DFT results

Q: What does r²SCAN give for HfTaTiRuO8 (space group P-1) (remark: doubtful: the cell and its end members may not have kept one structure)?
A: The mixing energy relative to HfTaTi2O8 and HfTaRu2O8 in the C2/m structure is -30.25 meV/atom.